We ran PBEsol on orthorhombic ZrSi2 (Cmcm, No. 63) (-3% biaxial strain in the (001) plane) and found that its calculated VBM–CBM gap is 0.00 eV. In the lab, unstrained ZrSi2 (Cmcm) shows a band gap of 0 eV (metallic, no gap).
We ran HSE06 on tetragonal InCu2SiS4 (I-42m, No. 121) (on the lattice of AuCu2SiS4) and found that its calculated VBM–CBM gap is 0.00 eV.